3C-SiC:Bi (F-43m, [Bi] = 3.0×10²¹ cm⁻³, 6.25% of C sites), non-SOC calculation, ordered array of neutral impurities, host at its undoped r2SCAN lattice constants
functional: LAK on r2SCAN geometries
remark: not checked against measurements
EF − EC (rigid-band approximation, undoped host at the same electron concentration): 0.940 eV
N(EF) of the undoped host with rigid bands filled to the same electron concentration: 5.6e+21 per eV per cm³